Simulation summary

When NaMnNiF6 [C2/c] is calculated with PBE+U, the lattice parameter a is 5.243 Å, the cell length b is 9.180 Å, the c is 9.082 Å and the β (conventional cell) is 91.00 degrees.
When iron trigallide (FeGa3) [P4_2/mnm, no. 136] (ε_biax = +2.4% in the (001) plane) is calculated with r2SCAN, the lattice parameter a is 6.334 Å, the c is 6.328 Å, the crystal density is 6.933 g/cc, the mean nearest-neighbour distance is 2.380 Å, the shortest Fe–neighbor distance in the first coordination shell is 2.378 Å and the maximum first-shell bond length around iron is 2.816 Å. In experiments on unstrained FeGa3 (tP16, P42/mnm), a = 6.263, c = 6.556 Å.
When Tl3SbBr6 [Fm-3m] (at 6 GPa) is calculated with HSEsol, the calculated electronic band gap is 0.0 eV.
We ran PBEsol on Ga5InAs6 [R3, no. 146] (constrained to the InGa5P6 lattice) and found that its harmonic mean of the directional hole effective masses is 0.158 m₀.